Computed values

| Compound | Space group | Functional | Result |
|---|---|---|---|
| Pa2U2Se7 | Imm2 | r2SCAN | density of states at the Fermi level with spin-orbit coupling 0.30 per eV per atom |
| tetragonal Ir2MgSiSr | P4/nmm | r2SCAN | density of states at the Fermi level with spin-orbit coupling 0.25 per eV per atom |
| cubic GaInSnZn | F-43m | r2SCAN | density of states at the Fermi level with spin-orbit coupling 0.42 per eV per atom |
| monoclinic Ag5Au5Pd2 | C2/m | r2SCAN | density of states at the Fermi level with spin-orbit coupling 0.26 per eV per atom |
| monoclinic Ag4Au3Pd | C2/m | r2SCAN | density of states at the Fermi level with spin-orbit coupling 0.30 per eV per atom |
| monoclinic FeHf2P | P21/m | r2SCAN | density of states at the Fermi level with spin-orbit coupling 0.40 per eV per atom; cohesion energy calculated with SO coupling 5.78 eV/atom |
| hexagonal InIrSm | P-62m | r2SCAN | density of states at the Fermi level with spin-orbit coupling 0.71 per eV per atom |
| tetragonal Ca2Pd3PtSb4 | P-4m2 | r2SCAN | density of states at the Fermi level with spin-orbit coupling 0.41 per eV per atom |
| Ra5AmO6 | C2/m | r2SCAN | density of states at the Fermi level with spin-orbit coupling 0.59 per eV per atom |
| Fe2Pt5Ga | Pbam | r2SCAN | density of states at the Fermi level with spin-orbit coupling 0.45 per eV per atom |
| monoclinic Ag2Ba6Ir | P21/c | r2SCAN | density of states at the Fermi level with spin-orbit coupling 0.68 per eV per atom |
| SrEu2UO6 | P21/c | r2SCAN | density of states at the Fermi level with spin-orbit coupling 1.19 per eV per atom |
| tetragonal Hf2InPd2 | P4/mbm | r2SCAN | density of states at the Fermi level with spin-orbit coupling 0.47 per eV per atom |
| Ba2MgPd3Sb4 | P-4m2 | r²SCAN+rVV10 | density of states at the Fermi level with spin-orbit coupling 0.33 per eV per atom |
| monoclinic As6SiSn4 | Cc | r²SCAN+rVV10 | density of states at the Fermi level with spin-orbit coupling 0.06 per eV per atom |
| monoclinic AuBr6Cs2Cu2 | C2/m | r²SCAN+rVV10 | density of states at the Fermi level with spin-orbit coupling 0.20 per eV per atom |